DFT results

compound, symmetry, system, method, remark, result
PuPt2Si2, P4/nmm, +1% biaxial strain in the (001) plane, vdW-DF2, not the ground state, DOS near EF (about ±0.2 eV) 1.529 states/eV per atom; spin polarization near EF 69.26 %; largest on-site spin moment 5.081 μ_B
Al3MnRu2, P4/mmm, in the MnFe2Al3 lattice, DFT (PBEsol), -, DOS near EF (about ±0.2 eV) 0.679 states/eV per atom; spin polarization near EF -22.71 %; largest on-site spin moment 1.920 μ_B; orbital magnetic moment μL of the most magnetic species 0.041 μ_B
Mg4MnPd5, P4/mmm, -, r2SCAN meta-GGA, not the ground state; doubtful, DOS near EF (about ±0.2 eV) 0.304 states/eV per atom
Ti3ZrC4, Cmmm, -, HSE06 hybrid DFT, -, DOS near EF (about ±0.2 eV) 0.095 states/eV per atom
Ga2B2N3As, P3m1, at 6 GPa, DFT-LDA, doubtful: it relaxed to a cell whose proportions differ from the given one's by over 8%, DOS near EF (about ±0.2 eV) 0.223 states/eV per atom
Au3GeNaTe4, P-43m, -, DFT (PBEsol), doubtful, DOS near EF (about ±0.2 eV) 0.994 states/eV per atom
Co2InY2, P4/mbm, -, r2SCAN meta-GGA, doubtful, DOS near EF (about ±0.2 eV) 0.809 states/eV per atom; spin polarization near EF -21.90 %; largest on-site spin moment 1.325 μ_B
LiNiPdSc, F-43m, -, DFT-LDA, -, DOS near EF (about ±0.2 eV) 0.512 states/eV per atom; Fermi-surface average of vF 4.707 10⁵ m/s